| Formula | Space group | Case | Functional | Remark | Si-29 contact hyperfine constant [MHz] | Anisotropic ²⁹Si hyperfine constant b (A∥ = a + 2b) [MHz] |
|---|---|---|---|---|---|---|
| Si-I | - | Ge_Si–Cu_i, charge 0, spin 1/2, about C2v symmetry, nucleus: Si with 4 Si at 2.35 to 2.36 Å, 4.8 Å from the atom with the most spin, mean of 2 alike | HSE06 hybrid DFT | probably depends on the cell's size; the isotropic part lacks core polarization | -58.8 | -1.70 |
| 4H-SiC | P63mc, no. 186 | Se_C, 4H polytype, charge +1, spin 1/2, on the hexagonal site of C, about Cs symmetry, nucleus: Si with 4 C at 1.87 to 1.90 Å, 3.14 Å from the atom with the most spin, mean of 2 alike | r²SCAN on HSE06 geometries | rough, as it's sensitive to the k-mesh; the isotropic part lacks core polarization | -20.5 | -1.41 |
| beta-Si3N4 | - | Pd_Si, charge +1, spin 1/2, about Cs symmetry, nucleus: Si with 4 N at 1.72 to 1.73 Å, 3.15 Å from the atom with the most spin, mean of 2 alike | HSE06 hybrid DFT | the isotropic part lacks core polarization | -5.83 | -1.40 |
| zinc-blende Si0.5Ge0.5 | F-43m, no. 216 | Sn_Ge–V_Si, an ordered alloy, charge -1, spin 1/2, about Cs symmetry, nucleus: Si with 4 Ge at 2.39 to 2.40 Å, 7.14 Å from the atom with the most spin, mean of 2 alike | HSE06 hybrid DFT | sensitive to the k-mesh; the isotropic part lacks core polarization | -4.94 | -1.75 |
| quartz (SiO2) | P3221, no. 154 | Ge_Si–S_O, charge -1, spin 1/2, about C1 symmetry, nucleus: Si with 4 O at 1.58 to 1.63 Å, 3.22 Å from the atom with the most spin | PBEsol on HSE06 geometries | a lower, rearranged state exists; the isotropic part lacks core polarization | -21.1 | -0.91 |